N3Sr2 (No. 9), spin-paired calculation
functional: r2SCAN
calculated band gap: 0.00 eV

Mg3TeSe2 (Imm2)
functional: an optimally tuned hybrid with spin-orbit coupling
calculated band gap: 3.85 eV

AgTe2Y (No. 113)
functional: r2SCAN
volume: 29.9 Å³/atom

spinel Co2FeS4
functional: r2SCAN
remark: the magnetic order is undecided
net moment: 0.00 μB/atom